First-principles data

| formula | method | remark | result |
|---|---|---|---|
| KNb0.5Sb0.5O3–AgNbO3 heterointerface, coherently strained to (001)-oriented Y0.5Bi0.5ScO3 | a dielectric-dependent hybrid with spin–orbit coupling | - | valence band offset (KNb0.5Sb0.5O3 relative to AgNbO3) -1.12 eV; theoretical energy gap of KNb0.5Sb0.5O3 4.50 eV; theoretical energy gap of AgNbO3 2.25 eV |
| β-Al0.5In0.25Ga1.25O3–β-AlGaO3 heterointerface, coherently strained to (−201)-oriented β-Ga2O3 | a dielectric-dependent hybrid with spin–orbit coupling | this method failed a lab check: barrier for holes | valence band offset (β-Al0.5In0.25Ga1.25O3 relative to β-AlGaO3) 0.349 eV |